First-principles data

## melt-quenched amorphous InGaZnO4 (quench rate 3 K/ps), H atom (of a hydroxyl; nearest O at 0.997 and 1.70 Å; its O has Ga at 1.88 Å (which has 4 O), In at 2.18 Å (6 O)) at interstitial H (charge +1; as a hydroxyl; nearest metals Ga at 2.3 Å, In at 2.5 Å, In at 2.8 Å, In at 3.1 Å and Zn at 3.2 Å)
LAK on r2SCAN geometries results
remark: such values missed their lab check, which had only other elements; a learned potential made the glass
C_Q(²H): 0.199 MHz
asymmetry η_Q of the quadrupole coupling tensor: 0.10